Computed values

crystal & case & functional & remark & result \\
\hline
Nb2O5 with an amorphous structure & reaction Nb-O + H2S → Nb-SH + H-O of one molecule with one Nb-O bond, single 3.39 Å bond picked for low TS energy, attacked Nb 5-fold coordinated by O, leaving O 2-fold coordinated by Nb with its other bonds at 113° and 134° to this one & transition-state theory on r2SCAN+rVV10 & not checked against measurements; a learned potential made the glass; other bonds change too; may be several orders of magnitude too high; the search is unsure in glasses with a metal; rough, as the saddle's unstable mode wasn't resolved; the attacked bond doesn't fully break; a higher saddle may lie on the way; counted from a lower form of the glass; no tunnelling or back reaction & log10 of the reaction rate per bond in s⁻¹ at 25 °C, in equilibrium with the gas at 1 bar 5.2 \\
MgSiO3 with an amorphous structure & reaction Mg-O + H2 → Mg-H + H-O of one molecule with one Mg-O bond, site: one bond selected for low TS energy, length: 2.01 Å, attacked Mg neighbours: 4 O, leaving O neighbours: 1 Si + 3 Mg, angles to the bond at O: 88°, 91°, 122° & transition-state theory on r2SCAN+rVV10 & not checked against measurements; a learned potential made the glass; other bonds change too; the search is unsure in glasses with a metal; rough, as the saddle's unstable mode wasn't resolved; includes a lasting rearrangement of the glass; a higher saddle may lie on the way; no tunnelling or back reaction & log10 of the reaction rate per bond in s⁻¹ at 400 °C, in equilibrium with the gas at 1 bar -3.7; log10 of the reaction rate per bond in s⁻¹ at 900 °C, in equilibrium with the gas at 1 bar 0.6 \\
amorphous La2Si2O7 & reaction Si-O + H2S → Si-SH + H-O of one molecule with one Si-O bond, at one 1.66 Å bond picked as typical, with the attacked Si bonded to 4 O, and the leaving O to 2 Si at an angle of 118° to the bond & transition-state theory on r2SCAN+rVV10 & not checked against measurements; a learned potential made the glass; other bonds change too; the search is unsure in glasses with a metal; the highest of 2 saddles; rough, as the saddle's unstable mode wasn't resolved; a higher saddle may lie on the way; no tunnelling or back reaction & log10 of the reaction rate per bond in s⁻¹ at 400 °C, in equilibrium with the gas at 1 bar -15.2; log10 of the reaction rate per bond in s⁻¹ at 900 °C, in equilibrium with the gas at 1 bar -6.9 \\
TiO2 with an amorphous structure & reaction Ti-O + CH3OH → Ti-OCH3 + H-O of one molecule with one Ti-O bond, bond selected as typical, Ti–O distance 1.96 Å, first shell of 6 O for the attacked Ti and 3 Ti for the leaving O, Ti–O–Ti angles involving the bond 99°, 102° & transition-state theory on r2SCAN+rVV10 & not checked against measurements; a learned potential made the glass; other bonds change too; the search is unsure in glasses with a metal; rough, as the saddle's unstable mode wasn't resolved; the attacked bond doesn't fully break; no tunnelling or back reaction & log10 of the reaction rate per bond in s⁻¹ at 400 °C, in equilibrium with the gas at 1 bar -26.2; log10 of the reaction rate per bond in s⁻¹ at 900 °C, in equilibrium with the gas at 1 bar -13.9 \\